Calculated properties

Within r2SCAN+rVV10, the added Al atom (originally bonded to 5 F) carrying 1 DME (DME = 1,2-dimethoxyethane) on defective α-AlF3(01-12) surface with one AlF3 added as an ad-unit (1.92 nm² surface cell) (remark: a state may be metastable) is found to have a QTAIM charge of the Al atom of 2.63 e, a total Bader charge on the ligands of 0.09 e, a Δz(Al), outward positive of 0.65 angstrom, a shortest aluminum–surface bond length of 1.78 angstrom and a number of surface bonds retained by the Al atom of 2. Within r2SCAN+rVV10, an Al-on-Bi substitution in BiSbTe3 (P2/m) (ordered phase of the alloy) is found to have a net atomic charge of Al from Bader analysis, defect charge state 0 of 1.86 e.